DFT results

According to RPBE on r2SCAN+rVV10 geometries, one Ir atom on free-standing monolayer 1T-PtS2 with one S vacancy in the upper face (remark: the same calculation in r2SCAN+rVV10 missed its lab check) has a binding energy (at its deepest site, against the free atom, positive if bound) of 4.18 eV, an energy relative to the free atom (at the transition state for passing through) of -2.08 eV, an energy relative to an adatom on the pristine sheet (at its deepest site) of -1.30 eV and an energy relative to an adatom on the pristine sheet (at the transition state for passing through) of 0.80 eV.

According to RPBE on rescaled r2SCAN geometries, a pair of substitutional zirconium (replacing copper) and interstitial oxygen atoms in Cu [Fm-3m, cubic] (108-site supercell) (remark: not checked against measurements) has a binding energy (of the most stable configuration found, positive if they attract) of 1.167 eV.

At the r2SCAN+rVV10 level, one Fe atom on free-standing monolayer 1H-MoSe2 with two Se vacancies, one in each face and as close as they can be (remark: this method missed its lab check) shows a binding energy (at its deepest site, against the free atom, positive if bound) of 3.64 eV, an energy relative to the free atom (at the transition state for passing through) of -2.03 eV, an energy relative to bulk Fe (at its deepest site) of 1.24 eV, an energy relative to bulk Fe (at the transition state for passing through) of 2.85 eV, an energy relative to an adatom on the pristine sheet (at its deepest site) of -1.97 eV and an energy relative to an adatom on the pristine sheet (at the transition state for passing through) of -0.36 eV.

At the r2SCAN+rVV10 level, one Ir atom on free-standing pristine graphene, at 2% biaxial tension (remark: this method missed its lab check) shows a binding energy (at its deepest site, against the free atom, positive if bound) of 1.36 eV, an energy relative to the free atom (at the transition state for passing through) of 5.47 eV, an energy relative to bulk Ir (at its deepest site) of 6.23 eV and an energy relative to bulk Ir (at the transition state for passing through) of 13.05 eV.

According to HSE06+rVV10 on r2SCAN+rVV10 geometries, Zr (single atom) / free-standing pristine 1L 1H-MoSe2 (remark: the same calculation in r2SCAN+rVV10 missed its lab check; a lower state that displaces an atom of the sheet isn't counted) has a binding energy (at its deepest site, against the free atom, positive if bound) of 4.09 eV.

At the rev-vdW-DF2 on r2SCAN+rVV10 geometries level, one Na atom on free-standing monolayer 1T-PtSe2 with one Pt vacancy (remark: the same calculation in r2SCAN+rVV10 missed its lab check; a much deeper state that heals the lattice may be missing) shows a binding energy (at its deepest site, against the free atom, positive if bound) of 2.22 eV and an energy relative to an adatom on the pristine sheet (at its deepest site) of -0.72 eV.

According to r2SCAN+rVV10, single Sb atom on freestanding graphene with a divacancy whose 4 edge carbons each bind a single H (remark: this method missed its lab check) has a binding energy (at its deepest site, against the free atom, positive if bound) of 0.15 eV, an energy relative to the free atom (at the transition state for passing through) of 2.61 eV, an energy relative to bulk Sb (at its deepest site) of 2.64 eV, an energy relative to bulk Sb (at the transition state for passing through) of 5.40 eV, an energy relative to an adatom on the pristine sheet (at its deepest site) of 0.02 eV and an energy relative to an adatom on the pristine sheet (at the transition state for passing through) of 2.78 eV.

According to RPBE on r2SCAN+rVV10 geometries, single Rh adatom on freestanding single-layer h-BN with an B-centred tetravacancy (central B and its three neighbours removed) (remark: the same calculation in r2SCAN+rVV10 missed its lab check) has a binding energy (at its deepest site, against the free atom, positive if bound) of 3.71 eV and an energy relative to an adatom on the pristine sheet (at its deepest site) of -3.12 eV.

According to rev-vdW-DF2 on r2SCAN+rVV10 geometries, one Bi atom on free-standing monolayer 1H-MoTe2 with one Te vacancy in the upper face (remark: the same calculation in r2SCAN+rVV10 missed its lab check) has a binding energy (at its deepest site, against the free atom, positive if bound) of 3.75 eV, an energy relative to the free atom (at the transition state for passing through) of 1.74 eV, an energy relative to an adatom on the pristine sheet (at its deepest site) of -3.30 eV and an energy relative to an adatom on the pristine sheet (at the transition state for passing through) of 2.20 eV.

According to rev-vdW-DF2 on r2SCAN+rVV10 geometries, single Cs atom on freestanding pristine monolayer HfS2 in the 1T phase (remark: the same calculation in r2SCAN+rVV10 missed its lab check) has a binding energy (at its deepest site, against the free atom, positive if bound) of 2.85 eV.

At the RPBE on r2SCAN+rVV10 geometries level, one Pt atom on free-standing pristine monolayer MoS2 in the 1H phase, under 4% biaxial tension (remark: the same calculation in r2SCAN+rVV10 missed its lab check) shows a binding energy (at its deepest site, against the free atom, positive if bound) of 2.43 eV and an energy relative to the free atom (at the transition state for passing through) of -0.01 eV.

According to RPBE on rescaled r2SCAN geometries, the Al-C pair (Al on Rh's site and interstitial C) in Rh [Fm-3m] (108-site supercell, 2.17 Å apart, sharing 4 host neighbours, C beside 5 Rh) (remark: not checked against measurements) has a binding energy (positive if they attract) of -0.317 eV.

According to rev-vdW-DF2 on r2SCAN+rVV10 geometries, a lone nickel (Ni) atom on free-standing monolayer h-BN with an isolated B vacancy, lattice stretched 4% in both in-plane directions (remark: the same calculation in r2SCAN+rVV10 missed its lab check) has a binding energy (at its deepest site, against the free atom, positive if bound) of 8.25 eV, an energy relative to the free atom (at the transition state for passing through) of -7.80 eV, an energy relative to an adatom on the pristine sheet (at its deepest site) of -6.86 eV and an energy relative to an adatom on the pristine sheet (at the transition state for passing through) of -6.41 eV.

According to r2SCAN+rVV10, Ni/1T-PtS2 monolayer with one upper-face S monovacancy (one Ni atom, no substrate) (remark: this method missed its lab check) has a binding energy (at its deepest site, against the free atom, positive if bound) of 4.56 eV, an energy relative to the free atom (at the transition state for passing through) of -2.24 eV, an energy relative to bulk Ni (at its deepest site) of 0.28 eV, an energy relative to bulk Ni (at the transition state for passing through) of 2.61 eV, an energy relative to an adatom on the pristine sheet (at its deepest site) of -1.64 eV and an energy relative to an adatom on the pristine sheet (at the transition state for passing through) of 0.68 eV.

According to PBEsol on rescaled r2SCAN geometries, the interstitial-substitutional N-O pair, with O replacing Ir and displaced from the ideal lattice site, in Ir [Fm-3m, cubic] (108-site supercell, 3.11 Å apart, sharing no host neighbours, N beside 4 Ir, O beside 3 Ir) (remark: not checked against measurements; may include binding to the vacancy beside O; the interaction reaches far, so further shells and periodic images may matter) has a binding energy (positive if they attract) of 0.337 eV.

According to r2SCAN+rVV10 on rev-vdW-DF2 geometries, one Ni atom on free-standing pristine monolayer 1H-NbS2 (remark: this method missed its lab check; noisy, as this method makes the sheet falsely magnetic) has a binding energy (at its deepest site, against the free atom, positive if bound) of 4.17 eV and an energy relative to the free atom (at the transition state for passing through) of -1.39 eV.

At the RPBE on r2SCAN+rVV10 geometries level, one Sn atom on free-standing graphene with a four-atom vacancy (one C plus its three nearest neighbours removed) whose 6 rim atoms each carry one H (remark: the same calculation in r2SCAN+rVV10 missed its lab check) shows a binding energy (at its deepest site, against the free atom, positive if bound) of 0.95 eV, an energy relative to the free atom (at the transition state for passing through) of 0.40 eV, an energy relative to an adatom on the pristine sheet (at its deepest site) of -0.98 eV and an energy relative to an adatom on the pristine sheet (at the transition state for passing through) of 0.38 eV.

At the HSE06+rVV10 on r2SCAN+rVV10 geometries level, one Y atom on substrate-free monolayer 1H-MoS2 with a Mo-centred vacancy complex that includes all six S neighbours, three from each face (remark: the same calculation in r2SCAN+rVV10 missed its lab check; the empty opening is metastable) shows a binding energy (at its deepest site, against the free atom, positive if bound) of 8.16 eV, an energy relative to the free atom (at the transition state for passing through) of -7.26 eV, an energy relative to an adatom on the pristine sheet (at its deepest site) of -5.57 eV and an energy relative to an adatom on the pristine sheet (at the transition state for passing through) of -4.67 eV.

According to r2SCAN+rVV10, one Li atom on free-standing pristine monolayer h-BN, at 6% biaxial tension (remark: this method missed its lab check) has a binding energy (at its deepest site, against the free atom, positive if bound) of 0.17 eV, an energy relative to the free atom (at the transition state for passing through) of 3.72 eV, an energy relative to bulk Li (at its deepest site) of 1.45 eV and an energy relative to bulk Li (at the transition state for passing through) of 5.34 eV.

According to RPBE on rev-vdW-DF2 geometries, individual Cr atom on a free-standing 1H-TaS2 monolayer in which O occupies one S site of the upper S plane (remark: the same calculation in r2SCAN+rVV10 missed its lab check) has a binding energy (at its deepest site, against the free atom, positive if bound) of 2.97 eV, an energy relative to the free atom (at the transition state for passing through) of -0.22 eV, an energy relative to an adatom on the pristine sheet (at its deepest site) of -0.09 eV and an energy relative to an adatom on the pristine sheet (at the transition state for passing through) of 2.67 eV.

At the r2SCAN+rVV10 level, single Pt atom on free-standing pristine h-BN monolayer (remark: this method missed its lab check) shows a binding energy (at its deepest site, against the free atom, positive if bound) of 1.71 eV, an energy relative to the free atom (at the transition state for passing through) of 4.08 eV, an energy relative to bulk Pt (at its deepest site) of 4.40 eV and an energy relative to bulk Pt (at the transition state for passing through) of 10.19 eV.

According to HSE06+rVV10 on r2SCAN+rVV10 geometries, one Al atom on free-standing monolayer graphene with a single C vacancy at 4% biaxial stretching (remark: the same calculation in r2SCAN+rVV10 missed its lab check) has a binding energy (at its deepest site, against the free atom, positive if bound) of 7.47 eV, an energy relative to the free atom (at the transition state for passing through) of -7.47 eV, an energy relative to an adatom on the pristine sheet (at its deepest site) of -6.01 eV and an energy relative to an adatom on the pristine sheet (at the transition state for passing through) of -6.01 eV.

According to r2SCAN+rVV10, Zr (single atom) / free-standing pristine 1L 1H-MoTe2 (remark: this method missed its lab check) has a binding energy (at its deepest site, against the free atom, positive if bound) of 5.41 eV and an energy relative to bulk Zr (at its deepest site) of 0.55 eV.

At the rev-vdW-DF2 on r2SCAN+rVV10 geometries level, one Ga atom on free-standing graphene with a divacancy whose 4 rim atoms are alternately substituted by N and O (remark: the same calculation in r2SCAN+rVV10 missed its lab check) shows a binding energy (at its deepest site, against the free atom, positive if bound) of 2.60 eV, an energy relative to the free atom (at the transition state for passing through) of -0.46 eV, an energy relative to an adatom on the pristine sheet (at its deepest site) of -1.58 eV and an energy relative to an adatom on the pristine sheet (at the transition state for passing through) of 0.55 eV.